Simulation summary

gas-phase ligand-exchange intermediate (reactants Ti(CH3)Cl3 + BH3, products TiH(CH3)Cl2 + BH2Cl), singlet, both breaking and forming bonds present / ωB97X-D3(BJ) / titanium–chlorine distance for the bond that the reaction cleaves 2.46 Å / Mayer bond order of the reaction's scissile Ti–Cl bond 0.49 / boron–hydrogen distance for the bond that the reaction cleaves 1.24 Å / Mayer bond order of the reaction's scissile B–H bond 0.72 / Ti-H bond distance (bond that forms during the reaction) 2.01 Å / Mayer bond order (MBO) of the Ti–H bond created during the reaction 0.24
the gas-phase ligand exchange TiBr4 + SiCl4 → TiBr3Cl + SiBrCl3 / ωB97X-D3(BJ) / Ti-Cl bond length in the first product (bond formed by the reaction) 2.15 Å / Ti–Cl Mayer bond order in the first product (new bond) 1.23 / net atomic charge of Ti in the first product by Hirshfeld partitioning 0.33 e / length of the newly formed Si–Br bond in the second product 2.18 Å / Mayer bond order of the second product's new silicon–bromine bond 1.25 / Hirshfeld atomic charge of Si in the second reaction product 0.32 e
transition state of the gas-phase silylation Ti(N(CH3)2)2Cl2 + SiH4 → Ti(N(CH3)2)2(SiH3)Cl + HCl, along the singlet reaction coordinate / ωB97X-D3(BJ) / interatomic distance R(Ti-Cl) of the cleaving bond 2.73 Å / Mayer bond order of the scissile titanium–chlorine bond 0.44 / interatomic distance R(H-Si) of the cleaving bond 2.02 Å / Mayer bond order of the scissile hydrogen–silicon bond 0.17 / Ti-Si distance (forming bond) 2.65 Å / Mayer bond order of the forming Ti-Si bond 0.74
product complex of the vapor-phase ligand redistribution Ti(CH3)Cl3 + AlH3 → TiH(CH3)Cl2 + AlH2Cl, in the singlet electronic state / ωB97X-D3(BJ) / titanium–chlorine distance for the bond that the reaction cleaves 3.95 Å / Mayer bond order of the reaction's scissile Ti–Cl bond 0.03 / aluminum–hydrogen distance for the bond that the reaction cleaves 1.71 Å / Mayer bond order of the reaction's scissile Al–H bond 0.46 / Ti-H bond distance (bond that forms during the reaction) 1.81 Å / Mayer bond order (MBO) of the Ti–H bond created during the reaction 0.47
gaseous TiCl(NH2)3 / PBE0-D3(BJ) / r(Ti-Cl) between the central atom and the ligand 2.238 Å / r(Ti-N) between the central atom and the ligand 1.872 Å / intrinsic atomic orbital charge on the central Ti 1.37 e / q_Bader(Ti), central atom 2.16 e
activated complex in the gas-phase reaction between TiCl4 and Si(CH3)(OSiH3)3 yielding Ti(CH3)Cl3 and SiCl(OSiH3)3, singlet path; second reactant: a molecular model of a methyl; surface modeled: a low-k organosilicate / ωB97X-D3(BJ) (remark: another of the model's groups binds in the highest saddle, which may lie too low) / interatomic distance R(Ti-Cl) of the cleaving bond 2.69 Å / Mayer bond order of the scissile titanium–chlorine bond 0.39 / interatomic distance R(Si-C) of the cleaving bond 2.13 Å / Mayer bond order of the scissile silicon–carbon bond 0.66 / Ti-C distance (forming bond) 2.28 Å / Mayer bond order of the forming Ti-C bond 0.62
gas-phase proton-transfer reaction TiBr4 + HCl → TiBr3Cl + HBr / ωB97X-D3(BJ) / Ti-Cl bond length in the first product (bond formed by the reaction) 2.15 Å / Ti–Cl Mayer bond order in the first product (new bond) 1.23 / net atomic charge of Ti in the first product by Hirshfeld partitioning 0.33 e / length of the newly formed H–Br bond in the second product 1.42 Å / Mayer bond order of the second product's new hydrogen–bromine bond 0.99
gaseous TiCl2(NMe2)⁺, singlet, cation of: dichloro(dimethylamido)titanium / ωB97X-D3(BJ) / Ti–Cl interatomic distance (central atom to ligand) 2.140 Å / Ti–N separation 1.786 Å / Cl–Ti–Cl interatomic angle 122 ° / Cl–Ti–N angle 116 °
gaseous TiCl3(NSi2H6)⁻, doublet, anion of: trichloro(disilylamido)titanium / ωB97X-D3(BJ) / Ti–Cl interatomic distance (central atom to ligand) 2.292 Å / Ti–N separation 1.955 Å / Cl-Ti-Cl bond angle (min.) 108 ° / maximum bond angle θ(Cl-Ti-Cl) 117 ° / smallest angle between Ti–Cl and Ti–N bonds at the same Ti atom 105 ° / maximum Cl–Ti–N valence angle 110 °
the gas-phase protolysis TiCl4 + CH3OH → Ti(CH3O)Cl3 + HCl / ωB97X-D3(BJ) / d(Ti-Cl) for the reacting bond of reactant 1 2.16 Å / Mayer bond order of the reacting Ti-Cl bond in the first reactant 1.20 / Hirshfeld partial charge on the Ti atom of the first reactant 0.42 e / internuclear distance of the reacting H–O bond in the second reactant 0.96 Å / Mayer bond index for the H-O bond that reacts in the second reactant 0.98
gaseous TiCl3 / PBE0-D3(BJ) / r(Ti-Cl) between the central atom and the ligand 2.190 Å / intrinsic atomic orbital charge on the central Ti 1.18 e / q_Bader(Ti), central atom 1.81 e
vapor-phase ligand metathesis of TiI4 with TiCl4 giving TiClI3 and TiCl3I / ωB97X-D3(BJ) / Ti-Cl bond length in the first product (bond formed by the reaction) 2.15 Å / Ti–Cl Mayer bond order in the first product (new bond) 1.23 / net atomic charge of Ti in the first product by Hirshfeld partitioning 0.23 e / length of the newly formed Ti–I bond in the second product 2.50 Å / Mayer bond order of the second product's new titanium–iodine bond 1.30 / Hirshfeld atomic charge of Ti in the second reaction product 0.36 e